formula; space group; case; method; remark; magnetic moment per atom [μ_B/atom]
Co3Zn2O8; P63mc; +0.5% biaxial strain in the (0001) plane; r2SCAN; -; 0.23
CsMnI3; P6_3/mmc; [1-100]–[0001] shear strain: +3.6%; PBE; -; 0.00
Eu3MnAg5; R-3; -; PBE+U; -; 0.00
Nb4CrCN4; R3m; -; PBE; -; 0.22
Co2Pd3GeSb; Fd-3m; -; PBE; -; 0.00
Pb2TiRuO6; P4/mmm; -; HSE06; doubtful: a missing or small moment may come from starting with too little spin, or none; 0.00
Co4CrSbO8; C2/m; -; PBE+U; -; 0.21
NbTi2VO8; Cmm2; -; PBE; -; 0.17
CrIr3B4; P6_3/m; -; PBE; -; 0.39
TiFe6Si6; P6/mmm; -; r2SCAN; -; 0.97
MoVSe4; P-6m2; -; rev-vdW-DF2; -; 0.14
BaMnO3; P6_3mc; +1.5% isotropic strain within the (0001) plane; PBEsol; -; 0.60